crystal, symmetry, case, functional, remark, volume [Å³/atom]
BiAuSrBa, "F-43m, #216", -, rSCAN, -, 34
Ca2SrSiCl2, "Immm, #71", -, PET-OMat-S (machine-learned potential), -, 29
BSF, "R3m, #160", -, r2SCAN+D3(BJ), -, 14
Ge3N2O3, "Cmcm, #63", -, PBEsol+U, "doubtful: the pseudopotential, basis or grid may have caused an error", 11
V2CuS4, Imm2, at 20 GPa, GGA-PBEsol, -, 14
W2OF8, "C2/m, #12", +2.4% (001) biaxial strain, rVV10, -, 16
Ru2BaP2, "Fmmm, #69", -, HSE12+SOC, -, 20
NbWS2Se2, "P-6m2, #187", -, HSE06+D3(BJ), -, 18
LaAuInGa2, Imm2, -, BLYP, -, 25
NbZrSe2Te2, "P2/m, #10", -, r2SCAN+D3(BJ), -, 26
In6P3SbAs2, "Cm, #8", -, GGA-PBEsol, -, 28
GaFe2MoN, "P4/mmm, #123", -, SevenNet-l3i5 (machine-learned potential), -, 11